Simulation summary

* Zn at an Ta site in a-TaB$_2$, site-averaged: PBEsol on r2SCAN geometries (remark: not checked against measurements; a learned potential made the glass; only 1 site gave a value; sites were chosen for an easy hop of the host's atom) relative activation energy for vacancy hopping vs Ta (barrier difference less binding) -2.15 eV